Simulation summary

SnAl₂HfO₆ (P4/mmm) (external pressure of 6 GPa) was studied in LDA, where its theoretical bandgap energy equals 1.6 eV. Within PBEsol, Sr₂RuNbO₆ (C2/m) is found to have a heat of formation of -2.6 eV atom⁻¹. Within HSE06, a sheet of TlGaSSe (remark: doubtful) is found to have a valence band maximum below the vacuum level of 5.7 eV. Within PBE, CdCu₃O₄ (Pm) is found to have an electronic density of states near the Fermi level (within about 0.2 eV) of 0.812 states/eV per atom.